Simulation summary

We ran r²SCAN on interstitial H in V2AlC (space group P63/mmc) (another low site, H next to 1 Al and 3 V, 1.53 Å from the nearest ideal Al site) (remark: not checked against measurements) and found that its relative energy (above r2SCAN's most stable site, which has H next to 3 V and 3 Al and 1 C; without zero-point energy) is 0.07 eV.
When an interstitial O atom in NiAl (space group Pm$\bar{3}$m) (another low site, O next to 3 Al and 2 Ni, 1.47 Å from the nearest ideal Ni site) is calculated with r²SCAN (remark: not checked against measurements), the energy relative to the most stable r2SCAN site (O with 2 Al and 2 Ni neighbors) excluding zero-point energy is 0.06 eV.
When an interstitial H atom in TiN (space group Fm$\bar{3}$m) (another low site, H next to 1 N, 1.00 Å from the nearest ideal N site) is calculated with PBEsol on rescaled r2SCAN geometries (remark: not checked against measurements), the energy relative to the most stable r2SCAN site (H with 4 Ti and 4 N neighbors) excluding zero-point energy is 0.09 eV.
We ran r²SCAN on an interstitial H atom in TiSi$_{2}$ (space group Cmcm) (another low site, H next to 2 Si and 3 Ti, 1.77 Å from the nearest ideal Si site) (remark: not checked against measurements) and found that its energy relative to the most stable r2SCAN site (H with 2 Si and 2 Ti neighbors) excluding zero-point energy is 0.11 eV.
When an interstitial O atom in Ta$_{2}$N (space group P$\bar{3}$1m) (another low site, O next to 4 Ta and 3 N, 1.64 Å from the nearest ideal Ta site) is calculated with PBEsol on rescaled r2SCAN geometries (remark: not checked against measurements), the energy relative to the most stable r2SCAN site (O with 6 Ta and 2 N neighbors) excluding zero-point energy is 0.25 eV.
We ran r²SCAN on an interstitial N atom in RhAl (space group Pm$\bar{3}$m) (another low site, N next to 2 Al and 4 Rh, 1.49 Å from the nearest ideal Al site) (remark: not checked against measurements) and found that its energy relative to the most stable r2SCAN site (N with 2 Rh and 4 Al neighbors) excluding zero-point energy is 0.03 eV.
We ran RPBE on rescaled r2SCAN geometries on interstitial F in NiSi (space group Pnma) (another low site, F next to 1 Si and 3 Ni, 1.02 Å from the nearest ideal Si site) (remark: not checked against measurements) and found that its relative energy (above r2SCAN's most stable site, which has F next to 1 Si and 2 Ni, host Si displaced off the lattice sites; without zero-point energy) is 0.12 eV.
When an interstitial C atom in Ti$_{2}$N (space group P4$_{2}$/mnm) (another low site, C takes a site of N and pushes that atom out, C next to 6 Ti and 1 N, host N displaced off the lattice sites, 0.13 Å from the nearest ideal N site) is calculated with PBEsol on rescaled r2SCAN geometries (remark: not checked against measurements; the lowest interstitial has a host atom off its site, which may take a high barrier to reach), the relative energy (above r2SCAN's most stable site, which has C next to 6 Ti, host N displaced off the lattice sites; without zero-point energy) is 0.04 eV.
When an interstitial H atom in Ti (space group P6$_{3}$/mmc) (another low site, H next to 4 Ti, 1.76 Å from the nearest ideal Ti site) is calculated with r2SCAN+rVV10 on rescaled r2SCAN geometries (remark: not checked against measurements), the relative energy E$_{rel}$ with respect to the site most favoured by r2SCAN (H with 6 neighbouring Ti, no zero-point correction) is 0.10 eV.
We ran RPBE on rescaled r2SCAN geometries on an interstitial H atom in Ti$_{2}$AlC (space group P6$_{3}$/mmc) (another low site, H next to 3 Ti and 3 Al and 1 C, 2.07 Å from the nearest ideal Ti site) (remark: not checked against measurements) and found that its energy relative to the most stable r2SCAN site (H with 1 Al and 3 Ti neighbors) excluding zero-point energy is 0.15 eV.
We ran r2SCAN on rescaled RPBE geometries on an interstitial H atom in Ni (space group Fm$\bar{3}$m) (ferromagnetic, another low site, H next to 4 Ni, 1.54 Å from the nearest ideal Ni site) (remark: not checked against measurements; this functional tends to overestimate metals' moments) and found that its relative energy (above RPBE's most stable site, which has H next to 6 Ni; without zero-point energy) is 0.22 eV.
When an interstitial F atom in AuAl$_{2}$ (space group Fm$\bar{3}$m) (another low site, F next to 2 Al, 1.50 Å from the nearest ideal Al site) is calculated with PBEsol on rescaled r2SCAN geometries (remark: not checked against measurements), the relative energy E$_{rel}$ with respect to the site most favoured by r2SCAN (F with 2 neighbouring Al, no zero-point correction) is 0.10 eV.
We ran r²SCAN on interstitial Cl in Al3Sc (space group Pm-3m) (another low site, Cl next to 3 Al and 1 Sc, 1.67 Å from the nearest ideal Al site) (remark: not checked against measurements) and found that its relative energy (above r2SCAN's most stable site, which has Cl next to 4 Al and 2 Sc, host Al displaced off the lattice sites; without zero-point energy) is 0.05 eV.
We ran r²SCAN on interstitial B in TiAl3 (space group I4/mmm) (another low site, B next to 4 Al and 2 Ti, 1.91 Å from the nearest ideal Ti site) (remark: not checked against measurements) and found that its energy relative to the most stable r2SCAN site (B with 5 Al and 1 Ti neighbors) excluding zero-point energy is 0.03 eV.
When an interstitial H atom in Ir (space group Fm$\bar{3}$m) (another low site, H next to 4 Ir, 1.67 Å from the nearest ideal Ir site) is calculated with r²SCAN (remark: not checked against measurements), the relative energy E$_{rel}$ with respect to the site most favoured by r2SCAN (H with 6 neighbouring Ir, no zero-point correction) is 0.18 eV.
When an interstitial F atom in Cu (space group Fm$\bar{3}$m) (another low site, F next to 4 Cu, 1.55 Å from the nearest ideal Cu site) is calculated with PBEsol on rescaled r2SCAN geometries (remark: not checked against measurements), the relative energy E$_{rel}$ with respect to the site most favoured by r2SCAN (F with 6 neighbouring Cu, no zero-point correction) is 0.00 eV.
We ran r²SCAN on interstitial I in CuAl2 (space group I4/mcm) (another low site, I takes a site of Al and pushes that atom out, I next to 4 Cu and 12 Al, host Al displaced off the lattice sites, 0.18 Å from the nearest ideal Al site) (remark: not checked against measurements; the small cell strains the interstitial, raising its energy) and found that its relative energy (above r2SCAN's most stable site, which has I next to 8 Al and 4 Cu, host Al displaced off the lattice sites; without zero-point energy) is 0.04 eV.
When an interstitial H atom in Mo$_{3}$Al (space group Pm$\bar{3}$n) (another low site, H next to 4 Mo, 1.75 Å from the nearest ideal Mo site) is calculated with r²SCAN (remark: not checked against measurements), the energy relative to the most stable r2SCAN site (H with 3 Mo and 1 Al neighbors) excluding zero-point energy is 0.05 eV.
When interstitial H in Pd (space group Fm-3m) (another low site, H next to 6 Pd, 1.96 Å from the nearest ideal Pd site) is calculated with r²SCAN (remark: not checked against measurements; run without spin, though r2SCAN would give the crystal moments), the relative energy E$_{rel}$ with respect to the site most favoured by r2SCAN (H with 4 neighbouring Pd, no zero-point correction) is 0.01 eV.
When an interstitial Cl atom in Ru (space group P6$_{3}$/mmc) (another low site, Cl next to 4 Ru, 1.50 Å from the nearest ideal Ru site) is calculated with r²SCAN (remark: not checked against measurements; the small cell strains the interstitial, raising its energy), the relative energy E$_{rel}$ with respect to the site most favoured by r2SCAN (Cl with 6 neighbouring Ru, no zero-point correction) is 0.08 eV.
When an interstitial B atom in RhSi (space group Pnma) (another low site, B next to 3 Rh and 4 Si, 1.66 Å from the nearest ideal Rh site) is calculated with r²SCAN (remark: not checked against measurements), the energy relative to the most stable r2SCAN site (B with 4 Si and 5 Rh neighbors) excluding zero-point energy is 0.12 eV.
We ran r²SCAN on interstitial I in Rh (space group Fm-3m) (another low site, I takes a site of Rh and pushes that atom out, I next to 9 Rh, host Rh displaced off the lattice sites, 0.56 Å from the nearest ideal Rh site) (remark: not checked against measurements; the small cell strains the interstitial, raising its energy) and found that its relative energy E$_{rel}$ with respect to the site most favoured by r2SCAN (I with 6 neighbouring Rh, no zero-point correction) is 0.02 eV.
When an interstitial C atom in TaN (space group P$\bar{6}$m2) (another low site, C takes a site of N and pushes that atom out, C next to 1 N, host N displaced off the lattice sites, 0.61 Å from the nearest ideal N site) is calculated with r²SCAN (remark: not checked against measurements), the relative energy (above r2SCAN's most stable site, which has C next to 1 N, host N displaced off the lattice sites; without zero-point energy) is 0.06 eV.